r2SCAN meta-GGA run on monoclinic Li3ScBr4Cl2 [C2] finished: E_hull = 9 meV per atom, cohesion energy = 3.62 eV/atom, density = 3.17 g/cm^3
r2SCAN+rVV10 run on triclinic C24H26N2O18 [P-1] finished: E_hull = 139 meV per atom, cohesion energy = 5.00 eV/atom, density = 1.72 g/cm^3
r2SCAN+U run on weberite Na2CuFeF7 [C2/c] finished: E_f = -2.59 eV/atom
r2SCAN meta-GGA run on NH4La(SO4)2 [P21/m] finished: mean atoms-in-molecules (AIM) charge on N = -1.14 e, mean atoms-in-molecules (AIM) charge on H = 0.51 e, mean atoms-in-molecules (AIM) charge on La = 2.37 e, mean atoms-in-molecules (AIM) charge on S = 4.10 e, mean atoms-in-molecules (AIM) charge on O = -1.43 e